Compound  Symmetry  System  Method  Ionisation energy [eV]
Y3Ga5O12  Ia-3d  (110) surface  r2SCAN  5.97
ZnBe3Te4  I-42m  (102) slab  r²SCAN+rVV10  5.50
Li4ScF7  P-1  (010) slab  r2SCAN  8.46
Ag3BiTe3  R-3  (2-1-13) slab  r2SCAN  5.17
CuMgInTe3  Cm  (010) surface  r²SCAN+rVV10  5.07
Bi2(SO3)2(SO4)  C2/c  (010) slab  r2SCAN  7.59
RbIn5S8  C2/m  (201) slab  r2SCAN  5.47
Ca2Ge  Pnma  (001) surface  r2SCAN  2.67
GaZrNbO6  P42nm  (110) slab  r2SCAN  7.70
GaO  Imm2  (110) surface  r2SCAN  5.82
BiNiO(AsO4)  P-1  (100) slab  r²SCAN+U  5.92
CuMg2V2O8  P21/c  (101) slab  r²SCAN+rVV10  7.45
ilmenite NaSbO3  -  (0001) slab  r²SCAN+rVV10  5.64
monoclinic Ba2BiTaO6  -  (111) slab  r2SCAN  5.62
Ba2IrO5  Pnma  (001) surface  r²SCAN+rVV10  3.41
ordered PbZr0.2Ti0.8O3  P4  (210) slab  r²SCAN+rVV10  5.65